Calculated properties

According to DFT-r2SCAN, the (103) face of tetragonal Ba2Cu3O4Cl2 (space group I4/mmm, #139) (O2Cl-terminated, with Ba beneath) has a workfunction of 4.2 eV.

According to DFT-r2SCAN, the (111) face of Heusler Co2MnGe (terminated by half a layer of Mn, with Co beneath) has a change in distance of the outermost Mn atoms from the slab midplane on relaxation of -0.05 Å.

According to DFT-r2SCAN, an isolated Al solute atom in tetragonal SrRu2P2 (space group I4/mmm, #139) (remark: it replaces P; with a chemical potential of -2.35 eV for the replaced atom) has a dissolution energy from the elemental solute of -0.86 eV.

According to r2SCAN with HSE06 band edges, C at the O position in monoclinic Tb3ONSe2 (space group C2/m, #12) (in the growth that favours it most) (remark: further charges may be stable) has a defect formation energy at the valence band maximum (q = -2) of 6.96 eV.

At the DFT-r2SCAN level, a statistically disordered mixed crystal of BaZr0.2Si0.8(PO4)2 (space group C2/m, #12) shows a mean atomic volume of 13 A^3/atom.

According to r2SCAN with HSE06 band edges, antisite Cd on the Na sublattice in cubic Na6CdCl8 (space group Fm-3m, #225) (in the growth that favours it most) has a defect formation energy at the valence band maximum (q = +1) of -3.00 eV, a defect formation energy at the valence band maximum (q = 0) of 1.43 eV and a defect formation energy at the valence band maximum (q = -1) of 6.32 eV.

At the DD-RSH-CAM level, O vacancy in ZrTiO4 (space group P2/c) (site 4g at 0.24 0.08 0.59) (remark: further charges may be stable) shows a charge-state transition level (2+/1+) referenced to the VBM of 4.16 eV, a charge-state transition level (2+/1+) under the CBM of 1.47 eV, a charge-state transition level (1+/0) referenced to the VBM of 4.78 eV and a charge-state transition level (1+/0) under the CBM of 0.85 eV.

According to r2SCAN with HSE06 band edges, substitutional S in diamond-cubic germanium (in the growth that favours it most) (remark: further charges may be stable) has a defect formation energy at the valence band maximum (q = +2) of 1.69 eV, a defect formation energy at the valence band maximum (q = +1) of 1.75 eV, a defect formation energy at the valence band maximum (q = 0) of 2.19 eV, a defect formation energy at the valence band maximum (q = -1) of 3.01 eV, a defect formation energy at the valence band maximum (q = -2) of 3.71 eV and a defect formation energy at the valence band maximum (q = -3) of 4.78 eV.